DFT results

ωB97M-V//r2SCAN+rVV10 run on AlMe2Cl adsorbed on Si(111), with one CH3 on each top Si atom, coverage 0.87 per nm², intact (remark: not checked against measurements) finished: E(adsorbate/surface) − E(surface) − ½E([AlMe2Cl]2) = 0.16 eV
ωB97M-V//r2SCAN+rVV10 run on AlCl₃ on hydroxylated β-Ga₂O₃(010) with 5.8 μ1-OH and 5.8 bridging OH per nm², molecular adsorption, coverage 0.73 nm⁻² (remark: not checked against measurements; at best metastable, as a reacted form is lower in r2SCAN+rVV10) finished: energy of adsorption from half an isolated Al₂Cl₆ molecule = -1.92 eV
r2SCAN+rVV10 run on clean AlN(11-20) surface, reaction AlCH3(g) → AlCH3* (adsorption of a growth species), 1.07 nm² supercell (remark: not checked against measurements) finished: adsorption energy (negative if bound) = -3.14 eV
r2SCAN+rVV10 on rescaled rev-vdW-DF2 geometries run on F adatom on the mixed Al/Sc-terminated Al₃Sc(111) surface, F coverage 1.1 atoms/nm², lowest-energy site (remark: the same calculation in rev-vdW-DF2 missed its lab check on pure metals) finished: adsorption energy (F taken from gaseous HF minus ½ H2, negative if exothermic) = -1.93 eV
HSE06-D3//r2SCAN+rVV10 run on AlCl₃ on F-terminated monoclinic HfO₂(-111), 18.3 F per nm², molecular adsorption, coverage 0.76 nm⁻² (remark: not checked against measurements; the surface is metastable, as it has a lower form; a bond of the surface opens) finished: energy of adsorption from half an isolated Al₂Cl₆ molecule = -0.91 eV
r2SCAN+rVV10 run on AlMe3 adsorbed on α-cristobalite SiO2(101) with 4.9 NH2 per nm², molecular adsorption, coverage 0.61 nm⁻² (remark: not checked against measurements; the surface is metastable, as it has a lower form) finished: adsorption energy referenced to half a gas-phase Al2Me6 dimer = -0.97 eV
rev-vdW-DF2 on r2SCAN+rVV10 geometries run on one Ne atom on free-standing monolayer h-BN with a four-atom hole (one N and its three neighbours) whose 6 rim atoms are replaced by O (remark: r2SCAN+rVV10 missed its lab check on the few such cases measured) finished: Ead at the equilibrium physisorption distance (negative means bound) = -0.041 eV
rev-vdW-DF2 run on AlMe3 adsorbed on bare Ni(100), coverage 1.04 per nm², intact (remark: the same calculation in r2SCAN+rVV10 missed its lab check; at best metastable, as a reacted form is lower in r2SCAN+rVV10) finished: adsorption energy referenced to half a gas-phase Al2Me6 dimer = -1.31 eV
r2SCAN+rVV10 run on AlCl3 adsorbed on fluorinated bixbyite Y2O3(111), with 3.1 bridging F per nm², coverage 0.52 per nm², intact (remark: not checked against measurements) finished: energy of adsorption from half an isolated Al₂Cl₆ molecule = -2.89 eV
r2SCAN+rVV10 run on AlCl₃ on a free-standing MoS₂ monolayer, molecular adsorption, coverage 0.72 nm⁻² (remark: not checked against measurements) finished: energy of adsorption from half an isolated Al₂Cl₆ molecule = -0.03 eV
rev-vdW-DF2 run on AlMe3 adsorbed on bare Cu(100), coverage 0.99 per nm², intact (remark: the same calculation in r2SCAN+rVV10 missed its lab check) finished: adsorption energy referenced to half a gas-phase Al2Me6 dimer = -0.55 eV
HSE06-D3(BJ) on r2SCAN+rVV10 geometries run on one NH₃ molecule on a freestanding h-BN monolayer with one hydrogen-passivated nanopore (a six-atom hexagon removed, 6 rim atoms, one H per rim atom) (remark: r2SCAN+rVV10 missed its lab check on the few such cases measured; the molecule can also react with the sheet) finished: Ead at the equilibrium physisorption distance (negative means bound) = -0.208 eV
HSE06-D3//r2SCAN+rVV10 run on AlMe2Cl adsorbed on bare 4H-SiC(11-20), coverage 0.93 per nm², intact (remark: the same calculation in r2SCAN+rVV10 missed its lab check) finished: E(adsorbate/surface) − E(surface) − ½E([AlMe2Cl]2) = -3.04 eV
RPBE on rescaled rev-vdW-DF2 geometries run on N/IrSi(011) (Si-terminated surface), axes b < a < c, 1.3 N atoms/nm², most stable site (remark: the same calculation in rev-vdW-DF2 missed its lab check on pure metals) finished: nitrogen adsorption energy ΔE_ads referenced to NH₃(g) − 3/2 H₂(g) (negative values are exothermic) = 1.88 eV
RPBE-D3(0) on r2SCAN+rVV10 geometries run on single Ne atom on a pristine freestanding hexagonal SiO₂ bilayer (remark: r2SCAN+rVV10 missed its lab check on the few such cases measured) finished: Ead at the equilibrium physisorption distance (negative means bound) = -0.036 eV, adsorption energy in the well inside the pore (vs. free gas, negative if bound) = -0.027 eV
rev-vdW-DF2 run on O/CoSi₂(111) (Si-terminated surface), O coverage 2.0 atoms/nm², lowest-energy site (remark: this method missed its lab check on pure metals; the thin clean slab is slightly more stable with its upper planes slid) finished: oxygen chemisorption energy (gas reference: H₂O minus H₂, exothermic negative) = -0.14 eV